DFT results

* 2H-MoS2 (P63/mmc) with Cl on 1.56% of the S sites (5.8×10²⁰ cm⁻³), bulk layered crystal, periodic array of neutral dopants, at the undoped r2SCAN+rVV10 lattice, site symmetry m, no spin-orbit coupling: r2SCAN on r2SCAN+rVV10 geometries (remark: not checked against measurements; another form is close in energy, and other methods may prefer it) change in energy on doping of the lowest component of the split majority-spin conduction band edge -0.440 eV, lowest majority-spin CBM sublevel spectral weight 9 %, energy shift upon doping of the second-lowest majority-spin level of the split conduction band minimum -0.048 eV, spectral weight of the second-lowest level into which the conduction band edge splits, majority spin 56 %, ΔE on doping of the third-lowest level into which the CB edge splits, majority spin 0.069 eV, SW of the third-lowest conduction-band-edge sublevel, majority spin 31 %
* reaction MeCpH* → (MeCp)* + H* on Al-terminated D023-ZrAl3(110), MeCpH: 1-methylcyclopentadiene: optB88-vdW//rev-vdW-DF2 (remark: the same calculation in rev-vdW-DF2 missed its lab check) forward activation barrier from the adsorbed reactant 0.97 eV, transition-state energy referenced to the vapor-phase reactant -0.25 eV
* adsorbed HBr on β-Si3N4(0001) with surface Si–H and NH densities of 6.0 and 6.0 nm⁻², coverage 0.67 per nm², reacted: split into Br (unbound) and H (on N), 1 Br-H bond opened: HSE06-D3//r2SCAN+rVV10 (remark: not checked against measurements; other products may be lower) ΔE_ads, reactive, from the gas phase (exothermic < 0) -0.79 eV
* 4H-CSi, pair made of titanium substituting for silicon and a silicon-on-carbon antisite, 4H polytype, charge +3, spin 1/2, on the quasi-cubic site of C and the quasi-cubic site of Si, about Cs symmetry, nucleus: Ti with 2 Si at 2.25 to 2.29 Å and 4 C at 2.33 to 2.63 Å, part of the defect and with the most spin: r2SCAN on HSE06 geometries (remark: not checked against measurements; the ground state is unsure) CQ(⁴⁷Ti) -70.3 MHz
* amorphous indium-zinc oxide (5:1 In:Zn), Zn atom (bonded to 4 O at 1.93 to 1.98 Å), pristine, quenched model 7: r2SCAN with semicore states (remark: such values missed their lab check; a learned potential made the glass) nuclear quadrupole coupling constant C_Q of ⁶⁷Zn 12.3 MHz
* ferroelectric orthorhombic HfO2, pair made of yttrium substituting for hafnium and yttrium substituting for hafnium, charge-state-specific ground-state geometry: HSE06 (remark: the pair may not be bound; its two charges lie on unlike sites or axes; not checked against measurements) (0/-2) thermodynamic transition level above the valence band edge 0.82 eV, pressure coefficient of ε(0/-2) − EV -10 meV/GPa, pressure derivative of the (0/-2) level depth below the conduction-band minimum 19 meV/GPa
* the gas-phase dissociation SbMe2(OiPr)⁺ → SbMe2 + OiPr⁺ (rearranged): ωB97M-V//ωB97X-D3(BJ) (remark: not checked against measurements) energy of dissociation at 0 K 0.57 eV
* amorphous mixed oxide of indium, gallium and zinc in the atomic proportions 1:4:1, Ga atom (bonded to 4 O; 3.97 Å from the defect) at an O vacancy with one H 3.1 Å away (charge -1; as H on metal; the missing O was bonded to 3 Ga; the metals nearest to the vacant site are Ga at 1.6 Å, Ga at 2.3 Å, Ga at 2.6 Å, Ga at 3.0 Å and Zn at 3.2 Å): LAK on r2SCAN geometries (remark: such values missed their lab check; a learned potential made the glass; it may ionize in a larger cell; metals trap two of the electrons, and in HSE06 such forms are almost never as stable as charge +1; includes a lasting rearrangement of the glass) gallium-71 quadrupolar coupling C_Q -14.3 MHz